Calculated properties

compound	case	theory	remark	result
non-crystalline SiO2 with 4.1 surface OH groups per square nanometer	reaction O-H* + Si(NCO)4 → O-Si(NCO)3* + HNCO at a full inhibitor layer of (dimethylamino)trimethylsilane (bound by SiMe3(NMe2) + H* → SiC3H9* + C2H7N; 2.8 per nm²), slab cell with a surface area of 1.45 nm²	rev-vdW-DF2//r²SCAN+rVV10	not checked against measurements; one patch of a glass that a learned potential made; the slab has a lower form	ETS relative to the separated reactants 2.07 eV; activation barrier from the adsorbed state 2.67 eV; shift of the transition-state energy by the inhibitor, inhibited less uninhibited surface, each at its best site 1.75 eV; reaction energy before product desorption, relative to the separated reactants 0.19 eV; energy of the separated products relative to the separated reactants 0.49 eV
(2×1)-reconstructed Si(100) with each dimer capped by one NH2 and one H (NH2 groups all on the same side of the row)	reaction [C4H9S]* + MoO2Cl2 → Cl* + [C4H9S]MoO2Cl at a full inhibitor layer of butanethiol (bound by BuSH + NH2* → C4H9S* + NH3; 3.4 per nm²), less one molecule per cell,, slab cell with a surface area of 1.18 nm²	optB88-vdW//r²SCAN+rVV10	not checked against measurements	ETS relative to the separated reactants -0.07 eV; activation barrier from the adsorbed state 1.19 eV; reaction energy before product desorption, relative to the separated reactants -0.90 eV; energy of the separated products relative to the separated reactants 0.29 eV
non-crystalline HfO2 with 6.7 surface OH groups per square nanometer	reaction O-H* + LaCp3 → O-La(C5H5)2* + CpH (LaCp3 = tris(cyclopentadienyl)lanthanum) at a full inhibitor layer of (dimethylamino)trimethylsilane (bound by SiMe3(NMe2) + H* → SiC3H9* + C2H7N; 2.5 per nm²), less one molecule per cell,, slab cell with a surface area of 1.19 nm²	r²SCAN+rVV10	not checked against measurements; one patch of a glass that a learned potential made	ETS relative to the separated reactants -0.19 eV; activation barrier from the adsorbed state 1.10 eV; shift of the transition-state energy by the inhibitor, inhibited less uninhibited surface, each at its best site 0.94 eV; reaction energy before product desorption, relative to the separated reactants -0.55 eV; energy of the separated products relative to the separated reactants -1.31 eV
bare TiSi2 (C54) (001)	reaction Hf(MeCp)2Me2 → Hf(MeCp)2Me* + Me* (Hf(MeCp)2Me2 = dimethylbis(methylcyclopentadienyl)hafnium), slab cell with a surface area of 1.57 nm²	rev-vdW-DF2//r²SCAN+rVV10	r2SCAN+rVV10 missed its lab check on barriers; its electronic state is in doubt; the saddle may be that of another motion; the slab has a lower form	ETS relative to the separated reactants -1.17 eV
OH-terminated wz-CoO(0001), 5.7 bridge-bonded OH per nm², a model for cobalt's native oxide	reaction MoO2Cl2 → MoO2Cl* + Cl* at a full inhibitor layer of 3-hexyne (bound by hexyne + H* → C6H11*; 2.8 per nm²), less one molecule per cell,, slab cell with a surface area of 1.40 nm²	HSE06-D3(BJ)//r²SCAN+rVV10	not checked against measurements; a lower path may exist; a surface atom is drawn up, over an unknown barrier; the reference layer relaxed to a lower form; the top may be a constrained point on the way into the layer	ETS relative to the separated reactants -0.33 eV; shift of the transition-state energy by the inhibitor, inhibited less uninhibited surface, each at its best site 2.23 eV
clean (111) facet of Rh	reaction MoO2Cl2 → MoO2Cl* + Cl* at a full inhibitor layer of aniline (bound by aniline → C6H6N* + ½ H2; 3.0 per nm²), less one molecule per cell,, slab cell with a surface area of 0.99 nm²	optB88-vdW//r²SCAN+rVV10	not checked against measurements; its electronic state is in doubt; r2SCAN+rVV10's magnetism here may be an artefact	ETS relative to the separated reactants -1.45 eV; activation barrier from the adsorbed state 0.88 eV; reaction energy before product desorption, relative to the separated reactants -1.60 eV
bare W(110)	reaction Mo(NtBu)2(NMe2)2 → Mo(NtBu)(NMe2)2* + NtBu* (Mo(NtBu)2(NMe2)2 = bis(tert-butylimido)bis(dimethylamido)molybdenum) at a full inhibitor layer of butanethiol (bound by BuSH → C4H9S* + ½ H2; 6.1 per nm²), less one molecule per cell,, 1.48 nm² cell	rev-vdW-DF2//r²SCAN+rVV10	not checked against measurements; a surface atom is drawn up, over an unknown barrier; from a constrained structure, not a true saddle; its electronic state is in doubt; the reference layer relaxed to a lower form	ETS relative to the separated reactants 7.29 eV; activation barrier from the adsorbed state 7.96 eV; shift of the transition-state energy by the inhibitor, inhibited less uninhibited surface, each at its best site 11.75 eV
non-crystalline TiO2 with 4.1 surface OH groups per square nanometer	reaction O-[C3H9Si]* + TiCl4 → O-TiCl3* + [C3H9Si]Cl at a full inhibitor layer of (dimethylamino)trimethylsilane (bound by SiMe3(NMe2) + H* → SiC3H9* + C2H7N; 3.4 per nm²), slab cell with a surface area of 1.46 nm²	HSE06-D3(BJ)//r²SCAN+rVV10	not checked against measurements; one patch of a glass that a learned potential made	ETS relative to the separated reactants 0.10 eV; activation barrier from the adsorbed state 1.40 eV; reaction energy before product desorption, relative to the separated reactants -1.17 eV; energy of the separated products relative to the separated reactants -0.66 eV
hydroxylated rutile SnO2(110) surface, terminal OH density 4.7 nm⁻² and bridging OH density 4.7 nm⁻²	reaction O-H* + MoCl5 → O-MoCl4* + HCl at a full inhibitor layer of (dimethylamino)trimethylsilane (bound by SiMe3(NMe2) + H* → SiC3H9* + C2H7N; 2.3 per nm²), slab cell with a surface area of 1.29 nm²	optB88-vdW//r²SCAN+rVV10	not checked against measurements; a higher saddle may lie on the way; from a constrained structure, not a true saddle; sensitive to the slab's thickness	ETS relative to the separated reactants 1.62 eV; activation barrier from the adsorbed state 2.12 eV; shift of the transition-state energy by the inhibitor, inhibited less uninhibited surface, each at its best site 2.77 eV
clean (111) facet of Ir	reaction Ru(EtCp)2 → Ru(EtCp)* + EtCp* (Ru(EtCp)2 = bis(ethylcyclopentadienyl)ruthenium), slab cell with a surface area of 1.02 nm²	r²SCAN+rVV10	this method missed its lab check on barriers; a higher saddle may lie on the way; crowded by its periodic images	ETS relative to the separated reactants -2.40 eV
amorphous Al2O3 surface with 7.2 F atoms per nm²	reaction Hf(OtBu)4 → Hf(OtBu)3* + OtBu* (Hf(OtBu)4 = tetrakis(tert-butoxo)hafnium), slab cell with a surface area of 2.22 nm²	optB88-vdW//r²SCAN+rVV10	r2SCAN+rVV10 missed its lab check on barriers; a higher saddle may lie on the way; an unconfirmed saddle; one patch of a glass that a learned potential made; the slab has a lower form	ETS relative to the separated reactants -2.62 eV
clean (0001) facet of Co	reaction MoO2Cl2 → MoO2Cl2* (between the inhibitors) at a full inhibitor layer of butanal (bound by butanal → C4H7O* + ½ H2; 6.1 per nm²), less one molecule per cell,, slab cell with a surface area of 1.47 nm²	r²SCAN+rVV10	not checked against measurements; the inhibitors move aside, over an unknown barrier; the reference layer relaxed to a lower form; the top may be a constrained point on the way into the layer	ETS relative to the separated reactants 0.08 eV; activation barrier from the adsorbed state 0.52 eV
clean (111) facet of Cu	reaction [C6H6N]* + AlCl3 → Cl* + [C6H6N]AlCl2 at a full inhibitor layer of aniline (bound by aniline → C6H6N* + ½ H2; 5.4 per nm²), less one molecule per cell,, slab cell with a surface area of 1.48 nm²	rev-vdW-DF2//r²SCAN+rVV10	not checked against measurements; a lower path may exist	ETS relative to the separated reactants 0.31 eV; activation barrier from the adsorbed state 1.16 eV
clean (0001) facet of Ru	reaction Ru(tmm)(CO)3 → C7H5O3Ru* + H* (by C-H scission; Ru(tmm)(CO)3 = tricarbonyl(trimethylenemethane)ruthenium) at a full inhibitor layer of butanoic acid (bound by nPrCOOH → C4H7O2* + ½ H2; 6.3 per nm²), slab cell with a surface area of 1.57 nm²	rev-vdW-DF2//r²SCAN+rVV10	not checked against measurements; from a constrained structure, not a true saddle; the inhibitors move aside, over an unknown barrier	ETS relative to the separated reactants 7.12 eV; activation barrier from the adsorbed state 7.41 eV; shift of the transition-state energy by the inhibitor, inhibited less uninhibited surface, each at its best site 10.15 eV
TiN (100), bare	reaction [C11H19O2]* + Mo(CO)6 → [C11H19O2]Mo(CO)5* + CO at a full inhibitor layer of 2,2,6,6-tetramethyl-3,5-heptanedione (enol) (bound by Hthd → C11H19O2* + ½ H2; 1.7 per nm²), less one molecule per cell,, slab cell with a surface area of 1.78 nm²	optB88-vdW//r²SCAN+rVV10	not checked against measurements; a lower path may exist; from a constrained structure, not a true saddle; its electronic state is in doubt	ETS relative to the separated reactants 2.44 eV; activation barrier from the adsorbed state 3.88 eV
clean CoSi2(111) terminated by a Si-Co-Si trilayer	reaction MoCl5 → MoCl4* + Cl* at a full inhibitor layer of aniline (bound by aniline → C6H6N* + H*; 3.6 per nm²), slab cell with a surface area of 1.10 nm²	optB88-vdW//r²SCAN+rVV10	not checked against measurements; an unconfirmed saddle	ETS relative to the separated reactants -0.59 eV; shift of the transition-state energy by the inhibitor, inhibited less uninhibited surface, each at its best site 1.70 eV
bare c-TaN(100) (distorted)	reaction [C2H5O]* + Hf(NMe2)4 → NMe2* + [C2H5O]Hf(NMe2)3 (Hf(NMe2)4 = tetrakis(dimethylamido)hafnium) at a full inhibitor layer of ethanol (bound by EtOH → C2H5O* + ½ H2; 7.8 per nm²), slab cell with a surface area of 1.54 nm²	optB88-vdW//r²SCAN+rVV10	not checked against measurements; a structure isn't fully relaxed; a surface atom is drawn up, over an unknown barrier; from a constrained structure, not a true saddle; its electronic state is in doubt; the ideal slab's distortion is peculiar to this cell	ETS relative to the separated reactants 3.44 eV; activation barrier from the adsorbed state 4.22 eV
bare Mo(110)	reaction Mo(CO)6 → Mo(CO)5* + CO* at a full inhibitor layer of 3-hexyne (bound by hexyne → C6H9* + ½ H2; 3.3 per nm²), 1.54 nm² cell	rev-vdW-DF2//r²SCAN+rVV10	not checked against measurements; an unconfirmed saddle	ETS relative to the separated reactants 1.64 eV; activation barrier from the adsorbed state 2.02 eV; shift of the transition-state energy by the inhibitor, inhibited less uninhibited surface, each at its best site 6.26 eV
amorphous MoO3, OH coverage 4.1 nm⁻² (native MoOx model)	reaction O-[C3H9Si]* + MoCl5 → O-MoCl4* + [C3H9Si]Cl at a full inhibitor layer of (dimethylamino)trimethylsilane (bound by SiMe3(NMe2) + H* → SiC3H9* + C2H7N; 2.7 per nm²), slab cell with a surface area of 1.46 nm²	HSE06-D3(BJ)//r²SCAN+rVV10	not checked against measurements; an unconfirmed saddle; one patch of a glass that a learned potential made	ETS relative to the separated reactants 1.98 eV; activation barrier from the adsorbed state 2.33 eV
amorphous WO3 with 4.1 OH/nm² (model of the native oxide on W)	reaction O-[C5H13O2Si]* + MoCl5 → O-MoCl4* + [C5H13O2Si]Cl at a full inhibitor layer of trimethoxy(propyl)silane (bound by Si(nPr)(OMe)3 + H* → SiC5H13O2* + CH4O; 2.0 per nm²), less one molecule per cell,, slab cell with a surface area of 1.46 nm²	rev-vdW-DF2//r²SCAN+rVV10	not checked against measurements; an unconfirmed saddle; one patch of a glass that a learned potential made	ETS relative to the separated reactants 0.60 eV; activation barrier from the adsorbed state 1.46 eV
amorphous Si3N4 with 4.3 NH2 and 4.3 NH per nm²	reaction [C2H5S2]* + Ru(tmm)(CO)3 → [C2H5S2]Ru(tmm)(CO)2* + CO (Ru(tmm)(CO)3 = tricarbonyl(trimethylenemethane)ruthenium) at a full inhibitor layer of 1,2-ethanedithiol (bound by ethanedithiol + NH2* → C2H5S2* + NH3; 3.4 per nm²), less one molecule per cell,, 1.16 nm² cell	ωB97M-V//r²SCAN+rVV10	not checked against measurements; an unconfirmed saddle; its edge-sharing tetrahedra may be unusually reactive; one patch of a glass that a learned potential made; the reference layer relaxed to a lower form; the slab has a lower form	ETS relative to the separated reactants 1.05 eV
Si0.5Ge0.5(100)-2×1 surface with one hydrogen atom bonded to each end of every dimer	reaction Ge-H* + B2H6 → Ge-B2H5* + H2, slab cell with a surface area of 1.22 nm²	ωB97M-V//r²SCAN+rVV10 with a CCSD(T) cluster correction	r2SCAN+rVV10 missed its lab check on barriers; one random arrangement of the alloy; other bonds change too	ETS relative to the separated reactants 1.25 eV